DFT results

crystal & system & functional & remark & result \\
\hline
bare WC(0001), ending in W & reaction Hf(NMe2)4 → Hf(NMe2)3* + NMe2* (Hf(NMe2)4 = tetrakis(dimethylamido)hafnium), 0.88 nm² cell & r²SCAN+rVV10 & crowded by its periodic images & dTS(Hf–N) of the bond cleaved in the reaction 2.63 Å; lower limit of the transition-state imaginary frequency 185 cm-1 \\
hydroxylated monoclinic HfO₂(1̄11) surface with terminal and bridging OH densities of 2.3 and 2.3 nm⁻², respectively & reaction (O)2Hf(C5H5)(NMe2)* + H2O → (O)2Hf(C5H5)(OH)* + HNMe2 (co-reactant's ligand exchange; following O-H* + HfCp(NMe2)3 → O-Hf(C5H5)(NMe2)2* + HNMe2 and then O-H* + O-Hf(C5H5)(NMe2)2* → (O)2Hf(C5H5)(NMe2)* + HNMe2; the grafted Hf is bonded to three O of the surface), 1.31 nm² cell & r²SCAN+rVV10 & - & transition-state interatomic distance of the Hf–N bond broken in the reaction, larger of two values 3.13 Å; lower bound on the TS imaginary frequency 48 cm-1 \\